DFT results

compound	space group	system	method	remark	result
SiO2 (amorphous, 4.1 surface OH per nm²)	-	C atom (in C4H12NSi; bonded to 3 H and C; one of 3 alike) of the adsorbed product of the step O-H* + SiH2(NHtBu)2 → O-SiH2(NHtBu)* + tBuNH2, coverage 0.69 per nm²	r2SCAN ΔSCF on r2SCAN+rVV10 geometries	its lab check passed, but had no case like this; one small patch, and a learned potential made the glass; the surface is metastable, as it has a lower form; the product may have lower forms	core-level C 1s binding energy (from the vacuum level of the adsorbate-free surface, calibrated to one measured line) 289.99 eV
Se-site Br in free-standing 1T-ZrSe2 single layer	-	-	dielectric-dependent range-separated hybrid r2SCAN	a shallow level, mostly set by the cell's size; depends on the cell's size; such values missed their lab check	transition level above valence band (+1/0) 1.30 eV; transition level below conduction band (+1/0) 0.52 eV; transition level relative to the vacuum level (+1/0) -5.20 eV
InP(100)-(2×2), ending in P dimers with one H each	-	etch step *In + *PH2 + HF(g) → *In-F + PH3(g) (HF turning PH2 into PH3; once the site has reacted with 1 HF), 1.39 nm² cell	r2SCAN+rVV10	not checked against measurements; a spin crossing wasn't calculated; the product is barely a minimum	reverse barrier (from the adsorbed products) 0.00 eV
unsupported (001) nanosheet comprising 6 cationic layers of orthorhombic Pca21-Hf0.5Zr0.5O2	-	polar axis c, Hf and Zr in alternate planes, with 4 H2O taken up on each face and 1 × (H⁺ taken off on the positive face and H⁺ added on the negative face) per 26 Å² cell	r2SCAN+rVV10	not checked against measurements; some molecules are loosely bound and turn easily; sensitive to the arrangement of H; the k-mesh can miss a band edge	electron affinity (from the bulk band edge, polarization's positive face) 1.99 eV; electron affinity (from the bulk band edge, polarization's negative face) 2.14 eV
electron-attachment-induced cleavage of vapor-phase PtBr2(CO)2 into neutral PtBr(CO)2 and the atomic bromine anion	-	-	PBE0-D3(BJ)//ωB97X-D3(BJ)	not checked against measurements	thermochemical threshold energy at 0 K -0.41 eV
Si	-	N interstitial defect (N_{i}), charge +1, C2v symmetry, atom: the defect's N, with 3 Si as neighbours	r2SCAN meta-GGA	-	single-atom (Einstein) wavenumber (stiffest axis, with all other atoms held) 755 cm-1; single-atom (Einstein) wavenumber (middle axis, with all other atoms held) 730 cm-1; single-atom (Einstein) wavenumber (softest axis, with all other atoms held) 263 cm-1
CHOH adsorbed on Mo(321)	-	-	rev-vdW-DF2	this method missed its lab check	formation energy (against CH4(g), H2O(g) and H2(g)) 0.91 eV
a-InGaZnO (In:Ga:Zn = 4:1:1)	-	Ga atom (bonded to 4 O; 3.23 Å from the defect) at interstitial H (charge -1; as a hydroxyl; nearest metals In at 2.4 Å, Zn at 2.6 Å, In at 2.8 Å, In at 2.8 Å and In at 3.1 Å)	r2SCAN meta-GGA	not checked against measurements; a learned potential made the glass; metals trap two of the electrons, and in HSE06 such forms are almost never as stable as charge +1; includes a lasting rearrangement of the glass; without the cell's charged background, about 0.2 eV higher per unit of positive charge; with the core hole its sign may differ	initial-state Ga 1s binding-energy shift (relative to its element's mean in the defect-free film) -0.03 eV; initial-state Ga 1s binding-energy shift (relative to the same atom without the defect) 0.08 eV
reaction Ir(acac)(CO)2* → Ir(acac)(CO)* + CO* on Ir(211)	-	acac: acetylacetonate	harmonic transition-state theory on rev-vdW-DF2	this method missed its lab check on barriers	log10 of the forward rate constant in s⁻¹ (200 °C) 12.5; log10 of the forward rate constant in s⁻¹ (300 °C) 12.6; log10 of the forward rate constant in s⁻¹ (400 °C) 12.6; log10 of the backward rate constant in s⁻¹ (300 °C, per site at unit coverages) 7.7; log10 of the reaction probability per collision from the gas (300 °C) 0.0
Co interstitial in a-Al2O3	-	charge +2, mean over cells	r2SCAN meta-GGA	a learned potential made the glass	Bader charge of Co (at the start of migration) 1.32 e; net spin moment (at the start of migration) 3 μB; distance from Co to its nearest atom (at the start of migration) 1.94 Å; strain energy of the glass (at the start of migration) 2.46 eV
single gas-phase pair of neutral Li and Cd atoms	-	lowest electronic state found, the interaction energy over the bare nuclei's repulsion	scalar-relativistic r2SCAN	not checked against measurements	screening function (2.4 Å apart) -5.71e-06; screening function (2.6 Å apart) -0.000231
gas-phase dissociative electron attachment e⁻ + AlMe2(OAc) → AlMe(OAc)⁻ + CH3	-	-	B2GP-PLYP-D3(BJ)//ωB97X-D3(BJ)	not checked against measurements	thermochemical threshold energy at 0 K 2.82 eV
Si(OH)F2-OSiH3 cluster model of SiO2 at the first transition state of silicon–oxygen bond scission by HF2⁻ in water	-	1 further explicit water, etchant at 1 mol/L, associative path; at this point: Si-F forms and H transfer	ωB97M-V/SMD//B3LYP-D4	-	Si-O Wiberg bond order (bond to the leaving group) 0.73; intrinsic atomic orbital charge on the central Si 2.02 e; intrinsic atomic orbital charge on the leaving O -1.02 e; Si-F Wiberg bond order (forming bond) 0.18
gaseous HfI2	-	name: hafnium diiodide	ωB97X-D3(BJ)	-	zero-point energy 0.028 eV
coincidence interface of Al(111) with Ti(0001)	-	matched at 13:12 surface cells, rotated by 16.1°, Ti strained by 0.2% and 0.2%	DFT (PBEsol)	not checked against measurements; an idealized interface; a lower structure may exist; the misfit has moved into the conductor	work of cleaving inside the Al, leaving its interfacial layer attached 2.08 J/m²
an adlayer of CO on Si-terminated Mo3Si(110)	-	1.35 nm² cell	rev-vdW-DF2	-	work function (0.7 per nm²) 4.89 eV; mean Bader charge per adsorbate (0.7 per nm²) -0.33 e; work function (3.0 per nm²) 5.27 eV; mean Bader charge per adsorbate (3.0 per nm²) -0.31 e; work function (5.9 per nm²) 5.59 eV; mean Bader charge per adsorbate (5.9 per nm²) -0.30 e
free-standing (001)-cut slab of Pbca TiO2 (brookite) containing 6 layers of metal atoms	-	indexed on a 9.2 × 5.4 × 5.1 Å cell, with 7 H2O taken up on each face per 50 Å² cell	LDA on r2SCAN+rVV10 geometries	not checked against measurements; these methods wrongly put other TiO2 phases below rutile	energy relative to the bulk rutile (P42/mnm) phase and free H2O at 0 K -443.8 meV per cation; energy of the crystal that it was cut from relative to the bulk rutile (P42/mnm) phase -31.7 meV per cation
calcium-doped tetragonal ZrO2 (space group P42/nmc) with Ca on 6.25% of its cation sites and compensating vacancies on 3.12% of its O sites	-	clamped to the polar phase's (111) plane at -2% biaxial strain, in its own lowest orientation, one quasi-random Zr30Ca2O62 cell	HSE06 on r2SCAN+rVV10 geometries	not checked against measurements; the tetragonal cell is distorted, and is tetragonal only on average	calculated band gap (counting any defect levels) 5.51 eV
indium gallium oxide (amorphous, 1 In per 2 Ga)	-	O atom (bonded to 2 In and 2 Ga; 2.97 Å from the defect) at an O vacancy holding two H (charge +2; as one H on metal and a hydroxyl; the missing O was bonded to 4 Ga; nearest metals Ga at 1.8 Å, Ga at 2.0 Å, Ga at 2.2 Å, Ga at 2.2 Å and Ga at 3.3 Å)	LAK on r2SCAN geometries	such values missed their lab check; a learned potential made the glass	quadrupole coupling C_Q of ¹⁷O -1.72 MHz
tetragonal YGa6	P4/nbm	r2SCAN structure	LAK + Boltzmann transport with a constant mean free path	not checked against measurements	transverse orbital magnetoresistance Δρ/ρ (averaged over three axes, with field times mean free path at 100 T nm) 3.7 %; transverse orbital magnetoresistance Δρ/ρ (averaged over three axes, with field times mean free path at 1000 T nm) 100 %; longitudinal orbital magnetoresistance Δρ/ρ (averaged over three axes, with field times mean free path at 100 T nm) 0.55 %; longitudinal orbital magnetoresistance Δρ/ρ (averaged over three axes, with field times mean free path at 1000 T nm) 5.8 %
Ru(0001) with adsorbed SiH(CH3)2	-	-	RPBE//rev-vdW-DF2	the same calculation in rev-vdW-DF2 missed its lab check	formation energy (against CH4(g), SiH4(g) and H2(g)) -0.43 eV
ZnO (P63mc) with Hf on 2.08% of the Zn sites (8.8×10²⁰ cm⁻³)	-	periodic array of neutral dopants, at the undoped r2SCAN lattice, site symmetry 3m	r2SCAN meta-GGA	not checked against measurements	mean nearest-neighbor distance of Hf 1.961 Å; shortest nearest-neighbor distance of Hf 1.959 Å; longest nearest-neighbor distance of Hf 1.965 Å; displacement of Hf from the lattice site 0.06 Å; mean nearest-neighbor distance of the replaced atom in the undoped host 1.973 Å
indium gallium oxide (amorphous, 2 In per 1 Ga)	-	O atom (bonded to 2 In and 1 Ga; 2.56 Å from the defect) at an O vacancy holding one H (charge +1; as H on metal; the missing O was bonded to 1 In and 2 Ga; nearest metals Ga at 2.1 Å, Ga at 2.5 Å, In at 3.1 Å, Ga at 3.2 Å and Ga at 3.6 Å)	LAK on r2SCAN geometries	such values missed their lab check; a learned potential made the glass	quadrupole coupling C_Q of ¹⁷O 4.53 MHz
the gas-phase reaction AlH2(Me-amd) → AlH + HMe-amd	-	HMe-amd: N,N'-dimethylacetamidine, Me-amd: N,N'-dimethylacetamidinate	rev-vdW-DF2//PBE0-D3(BJ)	the same calculation in ωB97M-V missed its lab check on main-group barriers; the saddle lies below the separated products; a bond opens before this saddle, over an unknown barrier	activation enthalpy at 298 K (one step) 231.2 kJ/mol
bare TiN(100)	-	inhibitor layer of hexanethiol (bound by HexSH → C6H13S* + ½ H2), 1.78 nm² cell	optB88-vdW//r2SCAN+rVV10	r2SCAN+rVV10 missed its lab check on layers' densities and losses	reaction energy per added molecule (from 0 to 0.6 per nm²) -1.72 eV; reaction energy per added molecule (from 0.6 to 1.1 per nm²) -1.97 eV; reaction energy per added molecule (from 1.1 to 1.7 per nm²) -1.95 eV; reaction energy per added molecule (from 1.7 to 2.2 per nm²) -1.97 eV; reaction energy per added molecule (from 2.2 to 3.4 per nm²) -1.65 eV; reaction energy per added molecule (from 3.4 to 3.9 per nm²) -1.66 eV
reaction SeCl3(g) + e⁻ → SeCl2⁺(g) + Cl⁻(g) + e⁻	-	-	B2GP-PLYP-D3(BJ)//ωB97X-D3(BJ)	not checked against measurements	thermochemical threshold energy at 0 K 6.75 eV
Al2CuMg	Cmcm	-	r2SCAN + SOC	not checked against measurements	Fermi surface area summed over both spins 25.0 Å⁻²; mean Fermi velocity 10.6 ×10⁵ m/s; density of states at the Fermi level 0.263 states/(eV atom)
the reaction W((CH3)3CN)2(N(CH3)2)2* + O* → W((CH3)3CN)2(CH3NCH2)(N(CH3)2)* + OH* on W(110)	-	-	r2SCAN+rVV10//rev-vdW-DF2	this method puts whole depositions too far uphill	reaction energy (each species adsorbed separately) 0.11 eV
gas-phase bond fission of PtO(OH)2 yielding Pt(OH)2 + O	-	-	ωB97M-V//ωB97X-D3(BJ)	not checked against measurements; unsure, as CCSD(T) disagrees; a ground state's spin is unsure	bond dissociation energy at 0 K 2.81 eV
abstraction PtF6(g) + H(g) → PtF5(g) + HF(g)	-	-	r2SCAN-D4 on a saddle from the learned potential OrbMol-v2	not checked against measurements; DFT didn't confirm this saddle; strong spin-orbit coupling is left out	transition-state electronic energy relative to the separated reactants (doublet path) -18.1 kJ/mol
gas-phase dissociative ionization e⁻ + TiCpBr2 → TiBr2 + Cp⁺ + 2 e⁻	-	-	r2SCAN-D4//ωB97X-D3(BJ)	not checked against measurements	thermochemical threshold energy at 0 K 12.22 eV
clean p(2×2)-reconstructed Ge(100) surface with asymmetric (buckled) dimers after uptake of 3.1 Cl atoms/nm²	-	reaction 1/2 Cl2(g) → Cl(surface), 1.28 nm² cell	r2SCAN+rVV10	this method missed its lab check on metals	mean reaction energy (from zero up to this coverage) -2.26 eV; mean reaction energy (from 1.6 per nm² up to this coverage) -2.25 eV